* gallium mononitride, As$_\text{N}$-F$_\text{N}$ pair, charge +1, spin 1/2, about C1 symmetry, nucleus: Ga with 4 N at 1.94 to 1.96 Å, 3.15 Å from the atom with the most spin: HSE (remark: this charge is never the stable one; the isotropic part lacks core polarization) isotropic ⁶⁹Ga hyperfine coupling a 45.0 MHz, axial ⁶⁹Ga hyperfine coupling b (A∥ = a + 2b) 3.11 MHz
* β-gallium sesquioxide (space group C2/m), S$_\text{O}$, charge +3, spin 1/2, on the O site with 3 Ga at a mean 1.91 Å, about C1 symmetry, nucleus: Ga with 5 O at 1.89 to 2.03 Å and 1 S at 2.51 Å, 2.51 Å from the atom with the most spin: HSE (remark: this charge is never the stable one; the isotropic part lacks core polarization) isotropic ⁶⁹Ga hyperfine coupling a -44.6 MHz, axial ⁶⁹Ga hyperfine coupling b (A∥ = a + 2b) 4.39 MHz